Crystal & Symmetry & System & Functional & Remark & ω$_{max}$(Γ) [cm⁻¹] \\
\hline
Y$_2$PdAg & No. 225 & - & PBEsol & without LO-TO splitting & 163 \\
Fe$_3$AlSn$_2$ & No. 191 & - & PBEsol & without LO-TO splitting & 337 \\
C$_9$H$_5$N & No. 2 & at a pressure of 1.5 GPa & r2SCAN+D3(BJ) & without LO-TO splitting & 3226 \\
CrCu7 & Fm-3m & - & HISS & without LO-TO splitting & 272 \\
La2NOCl & P3m1 & - & SevenNet-l3i5 (machine-learned potential) & without LO-TO splitting & 497 \\
PbSnMgTe$_3$ & No. 44 & - & PET-OMat-S (machine-learned potential) & without LO-TO splitting & 177 \\
TiNi6Sb & P4/mmm & - & MACE-MPA-0 (machine-learned potential) & without LO-TO splitting & 268 \\
Hf$_4$Mn$_2$Fe$_3$Co$_3$ & No. 12 & - & PBEsol & without LO-TO splitting & 336 \\
AlAu$_7$ & No. 10 & - & EAM (force field) & without LO-TO splitting & 212 \\
LaIr$_2$Ga$_2$ & No. 139 & - & PBEsol & without LO-TO splitting & 250 \\
cubic TaC & - & (001) plane strained biaxially by -1.6% & PBEsol & without LO-TO splitting & 616 \\
Au$_2$CuSn$_4$ & No. 166 & - & PET-OMAD-S (machine-learned potential) & without LO-TO splitting & 205 \\
TiNiSi$_2$ & No. 47 & fixed TiPtSi$_2$ cell & PET-OMat-S (machine-learned potential) & doubtful: it relaxed to a cell whose proportions differ from the given one's by over 8%; without LO-TO splitting & 341 \\
Mn3Ir13 & Amm2 & - & PBEsol & not the ground state; without LO-TO splitting & 236 \\
Ta2Ti2BiSb & I4mm & - & PET-MAD-S 1.6 (machine-learned potential) & without LO-TO splitting & 279 \\
Au$_2$CoSn & No. 225 & - & r2SCAN & not the ground state; doubtful; without LO-TO splitting & 122 \\
WPtS3Se & P3m1 & - & rVV10 & without LO-TO splitting & 330 \\
GaAlPAs & No. 25 & at a pressure of 1.5 GPa & PBEsol & without LO-TO splitting & 433 \\
HfIrPd & No. 63 & - & HSE06 & without LO-TO splitting & 248 \\
UWN$_4$ & No. 123 & (001) plane strained biaxially by +1.5% & r2SCAN & without LO-TO splitting & 738 \\
Na$_2$InGaSe$_4$ & No. 82 & - & PBEsol & without LO-TO splitting & 249 \\
Ag$_4$NpO$_5$ & No. 87 & - & SevenNet-0 (machine-learned potential) & without LO-TO splitting & 519 \\
Y$_6$CdIn$_5$ & No. 65 & - & MACE-MPA-0 (machine-learned potential) & without LO-TO splitting & 153 \\
BaAl2TiO6 & R32 & - & PBEsol & without LO-TO splitting & 788 \\